Computed values

Compound	Symmetry	Theory	Volume [Å³/atom]
rhombohedral La2Ge2S	R-3m	HSE	24.6
rhombohedral Ba2ZrSnO6	R-3	SevenNet-0 (machine-learned potential)	15.0